{"formula": "CsRbK4Te2H2", "sg": "No. 139", "xc": "PET-MAD-S 1.6 (machine-learned potential)", "incompressibility [GPa]": 16}